1. alpha-quartz SiO2 (P3221), Ga on Si's site next to S on O's site, charge -1: DFT (r2SCAN) (remark: such values missed their lab check) initial-state O 1s core-level shift (CLS, binding-energy scale) from pristine bulk for one atom in the shell 3.8 Å from the defect center, higher in value of the shell's 2 site classes -0.80 eV, defect-induced change in the 1s binding energy of one oxygen atom 3.9 Å from the center of the defect (initial-state model, relative to the perfect crystal) -0.69 eV, defect-induced change in the 1s binding energy of one oxygen atom 4.7 Å from the center of the defect (initial-state model, relative to the perfect crystal) -0.88 eV
2. interstitial hydrogen in amorphous gallium zinc oxide (Ga:Zn = 1:5), simulation cell of 150 atoms, sample ID 4: HISS + transition-state theory with r2SCAN prefactors (remark: a learned potential made the glass; the activation energy is too high, to judge by measurements) common logarithm of the defect's effective diffusion coefficient in cm² s⁻¹, 100 °C, EF = EC, trapping at charge -1 included -15.9, common logarithm of the defect's effective diffusion coefficient in cm² s⁻¹, 200 °C, EF = EC, trapping at charge -1 included -12.9, common logarithm of the defect's effective diffusion coefficient in cm² s⁻¹, 300 °C, EF = EC, trapping at charge -1 included -10.9, common logarithm of the defect's effective diffusion coefficient in cm² s⁻¹, 400 °C, EF = EC, trapping at charge -1 included -9.6
3. amorphous Ga-Zn oxide (Ga:Zn = 1:2), 10 non-hydroxyl O atoms (those within 4 Å of the defect) at interstitial H (charge -1; as a hydroxyl; nearest metals Ga at 2.4 Å, Zn at 2.5 Å, Zn at 2.5 Å, Zn at 2.6 Å and Zn at 3.0 Å): DFT (r2SCAN) (remark: not checked against measurements; a learned potential made the glass; it may ionize in a larger cell; metals trap two of the electrons, and in HSE06 such forms are almost never as stable as charge +1; without the cell's charged background, about 0.2 eV higher per unit of positive charge) mean O 1s ΔBE (initial state, same atoms, defective minus defect-free) -0.08 eV
4. gas-phase reaction Sn(iPr)(NMe2)3 + NH3 → Sn(NH2)(NMe2)3 + C3H8: r2SCAN-D4//PBE0-D3(BJ) (remark: not checked against measurements; the barrier from the reactants' complex may be much higher) one-step activation enthalpy at 298 K relative to the separated reactants 144.8 kJ mol⁻¹
5. Pb-doped polar orthorhombic HfO2 (Pca2₁) with Pb on 9.38% of cation sites and charge-compensating vacancies on 4.69% of O sites, stress-free, single Hf29Pb3O61 special quasirandom structure, lowest-barrier path found without constraints for polarization reversal in 32 formula units: DFT (LDA) (remark: not checked against measurements) energy barrier to polarisation reversal, ΔEb 48.2 meV per formula unit
6. fcc Cu(111) / Pnma Ru2Si(010) junction, layers listed bottom to top, 20:3 commensurate supercell, up to 1.8% strain, close-packed directions misaligned by 2° between successive crystals: LAK + Landauer transport (remark: the same calculation in r2SCAN missed its lab check on sharp joins of pure metals; an idealized interface) areal resistance 1.18 fΩ m², average reflection probability R for electrons incident from the lower Cu side 60.4 %, average reflection probability of electrons arriving from the overlying Ru2Si 43.6 %, ballistic Landauer conductance per unit area 0.4416 ×10¹⁵ S/m²
7. gaseous RuCl2(CO)3, name: tricarbonyldichlororuthenium: ωB97M-V//ωB97X-D3(BJ) multiplicity of the most stable spin state 1
8. cubic nickel monoaluminide (NiAl) (Pm-3m), freestanding 0.72 nm thick membrane with (100) surface orientation, made, 5 atomic layers thick, Al-terminated top and bottom, top side covered with 6.1 ordered O adatoms per nm²: PBEsol on rescaled r2SCAN geometries electronic density of states D(EF) per atom of the conducting material 0.591 states/(eV atom)
9. interstitial hydrogen in amorphous indium tin oxide (In:Sn = 9:1), model 5 (153 atoms/cell), Fermi level at EC, reservoir ½H2: DFT (r2SCAN) (remark: a learned potential made the glass; not checked against measurements; the trap may ionise in a larger cell) formation energy E_f at the most favorable site for OH with two neighboring trapped electrons at charge -1 1.16 eV
10. Si(100)-(2×1), with one H on each dimer atom, reaction Si-H* + Si2Cl6 → Si-Si(SiCl3)Cl2* + HCl, 1.18 nm² cell, gas at 10 Pa: transition-state theory on optB88-vdW//r2SCAN+rVV10 (remark: r2SCAN+rVV10 missed its lab check on sticking probabilities; with estimated vibrations) common logarithm of the forward reaction rate coefficient (per second, from the adsorbed state) at 250 °C -4.0
11. reaction of Ge(OH)3-F with aqueous H3O⁺ that breaks the Ge-F bond by acid hydrolysis, 3 extra explicit H2O, [etchant] = 1 M, associative pathway: ωB97M-V/C-PCM//B3LYP-D4 (remark: this method missed its lab check; the change with temperature is unreliable; probably too high, as the hydronium must stay beside the bond) base-10 logarithm of the per-bond Eyring rate in s⁻¹ at 80 °C and an etchant concentration of 1 mol L⁻¹ 0.4, base-10 logarithm of the per-bond Eyring rate in s⁻¹ at 160 °C and an etchant concentration of 1 mol L⁻¹ 0.7
12. fragmentation of a free BiBr molecule into the Bi⁻ anion and atomic bromine upon electron capture: CCSD(T)//ωB97X-D3(BJ) (remark: not checked against measurements) 0 K thermochemical threshold energy 1.44 eV
13. free-standing 1T-ZrSe2 monolayer with Br at the Se site: hybrid DFT (HSE06) (remark: a carrier spreads over the cell; such sites, shapes and spins missed their lab check) total spin moment, charge state 0 1 Bohr magnetons, Br–Zr bond length to the nearest neighbor (q = 0) 2.87 Å, Bader charge of the Br atom in charge state 0 -0.68 e
14. the MnP-type NiSi(010) / one sheet of graphene / MnP-type NiSi(010) junction, listed from the bottom up, matched at 3:16:3 surface cells, strained by up to 1.9%, each crystal's close-packed rows turned from the last one's by 10° then 10°, taking the sheet's zigzag rows: LAK + Landauer transport (remark: the same calculation in r2SCAN missed its lab check on sharp joins of pure metals; an idealized interface; may not be converged; a lower structure may exist) areal resistance 5.11 fΩ m², mean electron reflectance 74.0 %, ballistic Landauer conductance per unit area 0.1447 ×10¹⁵ S/m²
15. a-InGaZnO4 at a low density of 4.75 g/cm³, O atom (bonded to 2 Ga and 1 Zn; 3.48 Å from the defect) at interstitial H (charge -1; as a hydroxyl; nearest metals Zn at 2.3 Å, In at 2.6 Å, In at 2.7 Å, In at 2.8 Å and Ga at 2.9 Å): DFT (r2SCAN) (remark: not checked against measurements; a learned potential made the glass; metals trap two of the electrons, and in HSE06 such forms are almost never as stable as charge +1; includes a lasting rearrangement of the glass; without the cell's charged background, about 0.2 eV higher per unit of positive charge; with the core hole its sign may differ) initial-state chemical shift of the O 1s binding energy from its mean in the defect-free film 0.28 eV, initial-state O 1s core-level binding energy shift relative to the same atom in the defect-free structure 0.05 eV
16. TiAl3 (I4/mmm), Ru on Ti's site, rich limits set by the pure elements or spontaneous vacancies, ignoring other compounds: DFT (r2SCAN) (remark: not checked against measurements) defect formation energy of dissolved Ru, Ti-rich chemical potentials, bulk Ru reference 0.05 eV, defect formation energy of dissolved Ru, Al-rich chemical potentials, bulk Ru reference -1.69 eV
17. gas-phase dissociative electron attachment e⁻ + GaMe2Br → GaMe2⁻ + Br: CCSD(T)//ωB97X-D3(BJ) (remark: not checked against measurements) 0 K thermochemical threshold energy 3.09 eV
18. bare W(110) surface, Mo(C6H6)2 adsorbed on a full inhibitor layer of aniline (bound by aniline → C6H6N* + ½ H2; 2.0 per nm²), supercell area of 1.48 nm²: transition-state theory on rev-vdW-DF2//r2SCAN+rVV10 (remark: not checked against measurements; a structure isn't fully relaxed; with estimated vibrations) molecular desorption activation energy from the local Arrhenius slope at 250 °C 0.67 eV, log10(k_des/s⁻¹) for molecular desorption at 150 °C 8.4, log10(k_des/s⁻¹) for molecular desorption at 250 °C 10.0, log10(k_des/s⁻¹) for molecular desorption at 350 °C 11.0
19. the reaction HCl* → Cl* + H* on Si-terminated tetragonal MoSi2(112) precovered with 14.5 O per nm², 1.24 nm² cell: rev-vdW-DF2 (remark: this method missed its lab check on clean surfaces' barriers; the surface itself rearranges; the layer rearranges into a higher form than its reference, and a lower one may exist; the layer has a lower arrangement that the search missed; may include a further rebuilding of the surface) reverse reaction barrier with respect to separately adsorbed products 1.98 eV
20. the reaction BH2N(CH3)2* → N(CH3)2* + BH2* on Mo(321): rev-vdW-DF2 (remark: this method missed its lab check) energy barrier for the surface reaction from the adsorbed initial state 0.92 eV, apparent activation energy relative to the gas-phase reactant -1.43 eV
21. clean (001)-oriented monoclinic HfO2 surface, C atom (in C5H7O2; bonded to 3 H and C; one of 2 alike) of reacted acetylacetone (enol) (split into C5H7O2 (on Hf) and H (on O)), surface coverage 0.95 nm⁻²: r2SCAN ΔSCF on r2SCAN+rVV10 geometries (remark: not checked against measurements; the surface is metastable, as it has a lower form; other products may be lower) C 1s XPS chemical shift vs. C bonded to 3 H and one C (1.50 Å bond to its heavy neighbor) in gaseous acetylacetone 0.08 eV, initial-state part of the C 1s shift (relative to C bonded to 3 H and C in gaseous Hacac, 1.50 Å from its heavy neighbour) 1.21 eV, final-state (screening) part of the C 1s shift (relative to C bonded to 3 H and C in gaseous Hacac, 1.50 Å from its heavy neighbour) -1.13 eV
22. amorphous multicomponent oxide with In, Ga and Zn cations in a mole ratio of 4:1:1, O atom (bonded to 3 In and 1 Zn; 2.99 Å from the defect) at an O vacancy holding two H (charge 0; as two H on metals; the missing O was bonded to 2 In, 1 Ga and 1 Zn; nearest metals Ga at 2.0 Å, In at 2.4 Å, Zn at 2.4 Å, In at 2.5 Å and In at 3.2 Å): DFT (r2SCAN) (remark: not checked against measurements; a learned potential made the glass; with the core hole its sign may differ) initial-state chemical shift of the O 1s binding energy from its mean in the defect-free film 0.06 eV, initial-state O 1s core-level binding energy shift relative to the same atom in the defect-free structure -0.07 eV
23. cubic zirconium(III) nitride (ZrN) (Fm-3m), interstitial Ta atom: RPBE on r2SCAN geometries (remark: not checked against measurements) solution energy of Ta relative to bulk Ta 10.32 eV
24. AlMe3 adsorbed on bare NiO(100), molecular adsorption, coverage 0.73 nm⁻²: HSE06-D3//r2SCAN+rVV10 (remark: not checked against measurements; no Hubbard U) adsorption energy with respect to half a free trimethylaluminum dimer -1.79 eV
25. amorphous SiO2 on amorphous InGaZnO4, O atom (bonded to 1 Si at 1.65 Å, 1 Ga at 1.96 Å and 1 Zn at 2.03 Å; 0.5 Å into the amorphous InGaZnO4 from the interface) in a stack: PBEsol ΔSCF on HSE06 geometries (remark: atoms' shifts narrowly missed their lab check; one small model of the interface) O 1s BE shift (reference: mean peak position inside the amorphous InGaZnO4 film) 1.22 eV, initial-state contribution to the O 1s core-level shift relative to the mean line inside the amorphous InGaZnO4 0.44 eV, core-hole screening contribution to the O 1s shift with respect to the average line in the interior of the amorphous InGaZnO4 0.78 eV
26. a-GaZnO (Ga:Zn = 2:1), Ga atom (bonded to 5 O at 1.83 to 2.06 Å), melt-quench model no. 1, without defects: LAK on r2SCAN geometries (remark: such values missed their lab check; a learned potential made the glass) quadrupole interaction constant C_Q of the ⁷¹Ga nucleus -11.2 MHz
27. elementary step CCCHCO* + * → CHCC* + CO* on Co(0001): RPBE//rev-vdW-DF2 (remark: not checked against measurements) ΔE_rxn (species adsorbed separately) -0.38 eV
28. CdTe (F-43m), intrinsic stacking fault on (111), with 2×10²⁰ free holes per cm³: HSE06 on r2SCAN geometries (remark: not checked against measurements) planar fault energy 9.1 mJ/m²
29. dissociation of an isolated HfH2Cl2 molecule into HfHCl2 and H⁻ upon capture of a free electron: CCSD(T)//ωB97X-D3(BJ) (remark: not checked against measurements) 0 K thermochemical threshold energy 2.58 eV
30. cubic Al3Lu (Pm-3m), Al–Lu vacancy pair: DFT (PBEsol) (remark: the same calculation in r2SCAN missed its lab check on diffusion in compounds; a lower path may exist) migration barrier Em 1.82 eV, Q (formation plus migration), stoichiometric crystal at 300 °C 4.53 eV
31. Cu2Al3 (P-3m1), Cu-Al divacancy: r2SCAN + transition-state theory with r2SCAN vibrations (remark: this method missed its lab check on diffusion in compounds; its lowest form is 2 × Cu vacancy plus Cu on Al's site; a lower path may exist) base-10 logarithm of the c-axis defect diffusivity in cm²/s at 300 °C -11.3
32. gas-phase reaction Ta(CF3)Cl4 → TaCl4 + CF3: a collision-limit estimate on r2SCAN-D4//PBE0-D3(BJ) (remark: not checked against measurements) log10(k∞,max/s⁻¹) at 200 °C -2.5, log10(k∞,max/s⁻¹) at 300 °C 1.2, log10(k∞,max/s⁻¹) at 400 °C 3.8